{"compound": "TiTaGe", "space_group": "Pmmn, #59", "method": "hybrid DFT (HSE06)", "calculated band gap [eV]": 0.00}